* HoIrSi₃ (I4mm): HSE06 undoped electrical conductivity over relaxation time at 300 K 410 ×10¹⁸ per Ω m s, undoped electrical conductivity over relaxation time at 600 K 410 ×10¹⁸ per Ω m s, undoped electrical conductivity over relaxation time at 900 K 410 ×10¹⁸ per Ω m s
* CaAu₂SnS₄ (I222), p-type transport: r2SCAN + SOC absolute Seebeck coefficient S(T = 300 K) at doping level N = 1e+18 cm⁻³ 463 μV K⁻¹, absolute Seebeck coefficient S(T = 300 K) at doping level N = 1e+19 cm⁻³ 268 μV K⁻¹, absolute Seebeck coefficient S(T = 300 K) at doping level N = 1e+20 cm⁻³ 100 μV K⁻¹, absolute Seebeck coefficient S(T = 300 K) at doping level N = 1e+21 cm⁻³ 28 μV K⁻¹
* SrCa₂WN₄ (Pmn2₁): r2SCAN stiffness matrix element C44 42.5 GPa, stiffness matrix element C55 52.8 GPa, stiffness matrix element C66 28.6 GPa
* ordered Cd₀.₅Zn₀.₅Te (P-4m2): r2SCAN fixed-lattice el-ph contribution to dE_g/dT at 300 K -0.28 meV/K, zero-point vibrational correction to the bandgap without lattice expansion -32 meV, phonon-induced band gap shift at 300 K (fixed lattice, including zero-point motion) -99 meV
* TlScSe₂ (R-3m): r2SCAN+rVV10 (remark: without LO-TO splitting) highest optical phonon frequency at Γ 271 1/cm
* Y₂Ag₂Te₃S (Cm): r2SCAN+rVV10 and r2SCAN centre of the most intense infrared absorption band 268 1/cm, intensity of the strongest infrared line 624 km/mol, IR intensity summed over all modes 2764 km/mol, frequency of the highest polar LO mode 299 1/cm
* Na₃CrCl₆ (P-31c): r2SCAN+U and HSE06 low-frequency dielectric constant 5.2
* CaBi₂SnO₆ (R3): r2SCAN (remark: signs depend on the cell's orientation) Pockels tensor component r51 -12.6 pm/V, Pockels tensor component r13 -11.8 pm/V, Pockels tensor component r33 -11.0 pm/V, Pockels tensor component r22 -7.65 pm/V, Pockels tensor component r41 -3.78 pm/V, Pockels tensor component r11 -3.59 pm/V
* Ca₂MgO₃ (P-3m1), p-type transport: r2SCAN + SOC absolute Seebeck coefficient S(T = 900 K) at doping level N = 1e+18 cm⁻³ 793 μV K⁻¹, absolute Seebeck coefficient S(T = 900 K) at doping level N = 1e+19 cm⁻³ 595 μV K⁻¹, absolute Seebeck coefficient S(T = 900 K) at doping level N = 1e+20 cm⁻³ 400 μV K⁻¹, absolute Seebeck coefficient S(T = 900 K) at doping level N = 1e+21 cm⁻³ 220 μV K⁻¹
* beta-TaON: r2SCAN mean linear CTE at 300 K 4.3 ppm/°C, mean α_L (300–1000 K) 5.5 ppm/°C, fully quasi-harmonic thermal expansion coefficient at 300 K 4.4 ppm/°C, average Gruneisen parameter at 300 K 1.35, (∂P/∂T)_V at 300 K 3.7 MPa/K, volumetric expansion from zero-point vibrations relative to the static lattice 0.56 % of volume
* BaSbO2Cl (Cmcm), at 300 K: r2SCAN lattice thermal conductivity along the a axis within a single 100 nm grain 2.3 W/m-K, intragrain lattice thermal conductivity along b for a grain size of 100 nm 1.1 W/m-K, c-axis lattice thermal conductivity of a single 100 nm grain 5.9 W/m-K
* MgSeO3·6H2O (R3): r2SCAN+rVV10 (remark: without LO-TO splitting) highest optical phonon frequency at Γ 3463 1/cm
* Ag₂In₂Se₃S (C2): r2SCAN+rVV10 and r2SCAN centre of the most intense infrared absorption band 311 1/cm, intensity of the strongest infrared line 349 km/mol, IR intensity summed over all modes 1446 km/mol, frequency of the highest polar LO mode 330 1/cm
* FePdPt2O6 (Cmmm): r2SCAN+U RMS atomic displacement (Pt, a axis, 298 K) 0.048 Å, rms displacement of Pt along the b axis at 298 K 0.052 Å, √⟨u_c²⟩ of Pt at 298 K 0.049 Å, RMS atomic displacement (O, a axis, 298 K) 0.067 Å, rms displacement of O along the b axis at 298 K 0.067 Å, √⟨u_c²⟩ of O at 298 K 0.070 Å
* orthorhombic Sb₂Se₃ (Pnma), p-type transport: PBEsol on HSE06 bands + SOC all-valley density-of-states mass m_DOS at 300 K 2.6 mₑ, effective DOS N_eff (T = 300 K) 10 ×10¹⁹ per cm³, modelled thermoelectric power at 1 × 10¹⁸ carriers/cm³ and 300 K 590 μV K⁻¹, modeled maximum power factor at 300 K 9.6 μW/(cm K²), ion-clamped dielectric constant 15.0, static dielectric constant ε_0 71.7
* Sr₁₀FeRu₄O₂₀ (I4/m), T = 300 K: r2SCAN+U 50% quantile of the κ_L-weighted phonon frequency distribution 62 1/cm, 90% quantile of the κ_L-weighted phonon frequency distribution 183 1/cm
* Ca3AlN3 (Cmce): r2SCAN one-dimensional r.m.s. amplitude of vibration of calcium atoms at 0 K 0.049 Å, one-dimensional r.m.s. amplitude of vibration of aluminum atoms at 0 K 0.045 Å, one-dimensional r.m.s. amplitude of vibration of nitrogen atoms at 0 K 0.059 Å
* Sr2P2S6 (P21/c), electrons: HSE06 + SOC absolute Seebeck coefficient S(T = 300 K) at doping level N = 1e+18 cm⁻³ -592 μV K⁻¹, absolute Seebeck coefficient S(T = 300 K) at doping level N = 1e+19 cm⁻³ -394 μV K⁻¹, absolute Seebeck coefficient S(T = 300 K) at doping level N = 1e+20 cm⁻³ -203 μV K⁻¹, absolute Seebeck coefficient S(T = 300 K) at doping level N = 1e+21 cm⁻³ -81 μV K⁻¹
* EuF₃ (Pnma): r2SCAN phonon cutoff frequency 481 1/cm, frequency of the highest longitudinal optical (LO) mode at the Γ point 481 1/cm, ⟨ω_ph⟩ 247 1/cm, Debye temperature from the first moment of the phonon density of states 474 K, largest frequency gap in the phonon band structure 0 1/cm, zero-point vibrational energy (ZPVE) 46.0 meV atom⁻¹ [expt.: Debye temperature = 283 K (from temperature dependence of Mössbauer spectral area, 10 to 295 K, 151Eu Mössbauer spectroscopy)]
* NaDyPd₆O₈ (Pm-3): r2SCAN mean Na on-site force constant 37 N/m, mean Dy on-site force constant 150 N/m, mean Pd on-site force constant 329 N/m, mean O on-site force constant 216 N/m
* chalcopyrite ZnSnAs₂: r2SCAN+rVV10 specific heat c at T = 300 K 0.284 J/(g K)
* CaAgF₄ (I4/mcm): r2SCAN mean Ag on-site force constant 227 N/m, mean Ca on-site force constant 129 N/m, mean F on-site force constant 94 N/m
* Li₂SnF₆ (P4₂/mnm): r2SCAN E_f -2.98 eV atom⁻¹
* Cs₃MnH₅ (I4/mcm): r2SCAN one-dimensional r.m.s. amplitude of vibration of cesium atoms at 298 K 0.182 Å, one-dimensional r.m.s. amplitude of vibration of manganese atoms at 298 K 0.157 Å, one-dimensional r.m.s. amplitude of vibration of hydrogen atoms at 298 K 0.248 Å
* Hf2Pt2InSb (I-42d), holes: r2SCAN + SOC (remark: The undoped crystal's own electrons and holes change the coefficient by 10 μV/K or more up to 10¹⁸ per cm³ at 900 K, and the second set's often at heavier doping and lower temperature too. Those values hang on the gap, and on giving electrons and holes the same relaxation time. HSE06 gives these bands a gap of 1.10 eV) absolute Seebeck coefficient S(T = 900 K) at doping level N = 1e+18 cm⁻³ 302 μV K⁻¹, absolute Seebeck coefficient S(T = 900 K) at doping level N = 1e+19 cm⁻³ 474 μV K⁻¹, absolute Seebeck coefficient S(T = 900 K) at doping level N = 1e+20 cm⁻³ 288 μV K⁻¹, absolute Seebeck coefficient S(T = 900 K) at doping level N = 1e+21 cm⁻³ 114 μV K⁻¹
* B11 TiAu (P4/nmm), at 300 K: r2SCAN median mean free path of heat-carrying phonons 58 nm, median group velocity of heat-carrying phonons 1.9 km s⁻¹, thermal-conductivity-weighted median phonon lifetime 29 ps
* Ca₃SnTe₄ (P4/mmm): r2SCAN + SOC (remark: The undoped crystal's own electrons and holes change the coefficient by 10 μV/K or more up to 10¹⁸ per cm³ at 900 K, and the second set's often at heavier doping and lower temperature too. Those values hang on the gap, and on giving electrons and holes the same relaxation time. r2SCAN usually makes a gap too narrow. HSE06 gives these bands a gap of 0.86 eV) intrinsic S at T = 600 K (DOS scattering model) 198 μV K⁻¹, intrinsic S at T = 900 K (DOS scattering model) 179 μV K⁻¹
* MgGa₂Se₄ (I-4): r2SCAN+rVV10 one-dimensional r.m.s. amplitude of vibration of magnesium atoms at 298 K 0.119 Å, one-dimensional r.m.s. amplitude of vibration of gallium atoms at 298 K 0.106 Å, one-dimensional r.m.s. amplitude of vibration of selenium atoms at 298 K 0.107 Å
* BaInNbO₅ (C2/c): r2SCAN (remark: has imaginary modes; without LO-TO splitting) highest optical phonon frequency at Γ 838 1/cm
* hexagonal CePO₄, T = 600 K: r2SCAN+U frequency ω at which the normalized cumulative κ_L of 100 nm grains reaches 50% 60 1/cm, frequency ω at which the normalized cumulative κ_L of 100 nm grains reaches 90% 292 1/cm
* Sc₃SbTe₂ (Immm): r2SCAN+rVV10 Fermi-level DOS including spin-orbit effects 0.62 per eV per atom
* HgSnSe (P3m1): r2SCAN+rVV10 one-dimensional r.m.s. amplitude of vibration of mercury atoms at 298 K 0.152 Å, one-dimensional r.m.s. amplitude of vibration of tin atoms at 298 K 0.140 Å, one-dimensional r.m.s. amplitude of vibration of selenium atoms at 298 K 0.138 Å